## (0001) surface of α-quartz (SiO2) with 9.7 geminal silanol groups per nm², C atom (in C8H25N4Zr; bonded to 3 H and N; one of 8 alike) of reacted Zr(NMe2)4 (turned into C8H25N4Zr (with H from the slab, on O)), surface coverage 0.70 nm⁻²
HSE06 ΔSCF on r2SCAN+rVV10 geometries results
remark: not checked against measurements; other products may be lower
shift in C 1s binding energy from C bonded to 3 H and N in gas-phase Zr(NMe2)4 (mean over 8 atoms): -0.22 eV

## Ru(0001) surface with a 1/4 ML p(2×2) oxygen adlayer in hcp hollow sites, C atom (bonded to 3 H and C; one of 3 alike) of intact adsorbed (2,4-dimethylpentadienyl)(ethylcyclopentadienyl)ruthenium, surface coverage 0.99 nm⁻²
PBEsol ΔSCF on r2SCAN+rVV10 geometries results
remark: not checked against measurements; the hole is probably overscreened in this small cell
core-level C 1s binding-energy shift (relative to C bonded to 3 H and C in gaseous Ru(EtCp)(dmpd), C-C 1.50 Å, after adding the adsorbate-free surface's work function): -0.17 eV